DFT results

Within DFT-r2SCAN, Sc4SeS4 (#12) is found to have a DOS(E_F) of 0.44 per eV per atom.